First-principles data

With r²SCAN+rVV10, we obtain for polar orthorhombic HfO2 (space group Pca2₁) ((101) film at +1% biaxial strain, single domain, axis 1 the long one and 3 along the polarization as counted from fluorite) (remark: not checked against measurements) an elastic stiffness coefficient c11 (Voigt notation) of 386 GPa, an elastic stiffness coefficient c22 (Voigt notation) of 419 GPa, an elastic stiffness coefficient c33 (Voigt notation) of 404 GPa, an elastic stiffness coefficient c23 (Voigt notation) of 129 GPa, an elastic stiffness coefficient c13 (Voigt notation) of 109 GPa and an elastic stiffness coefficient c12 (Voigt notation) of 141 GPa.
With transition-state theory on ωB97M-V//r²SCAN+rVV10, we obtain for the reaction O-InMe2* + H2O → O-InMe(OH)* + CH4 (co-reactant's ligand exchange; following O-H* + InMe3 → O-InMe2* + CH4; the grafted In is bonded to one O and one OH of the surface) on hydroxylated wurtzite ZnO(0001), with 5.6 bridging OH per nm² (1.08 nm² cell) (remark: r2SCAN+rVV10 missed its lab check on barriers; the polar slab has an unscreened field) a base-10 logarithm of the rate constant (s⁻¹) at 400 °C, with the adsorbed state as the initial state of 3.9.